Calculated properties

With r2SCAN+rVV10 shifted to the HSE06 gap, we obtain for orthorhombic aluminum fluoride oxide (Pmmn, orthorhombic) a long-wavelength refractive index of 1.53, a high-frequency relative permittivity of 2.35, an index of refraction at 589 nm of 1.54, a birefringence Δn at long wavelengths of 0.029, a refractive-index anisotropy at 589 nm of 0.030 and an Abbe number Vd of 110.